First-principles data

Task: estimate the r2SCAN meta-GGA result for P on N's site next to P on N's site in wurtzite GaN [P63mc] (charge +2, atom: Ga with 2 N at 1.85 Å, 2 P at 2.26 Å and 1 Ga at 2.71 Å, 2.3 Å from the defect).
Answer: ground-state q_Bader(Ga) 1.31 e and change in Ga Bader charge relative to the perfect crystal -0.30 e